DFT results

## Nb₂Sn₂O₇ (C2/m)
r²SCAN results
average Sn Bader charge: 1.49 e
average Nb Bader charge: 2.77 e
average O Bader charge: -1.22 e

## GeIrS₃ (P2₁/m)
r2SCAN+rVV10 results
real relative permittivity (n² − k²) at 633 nm: 13
dielectric loss factor ε″ at 633 nm wavelength: 11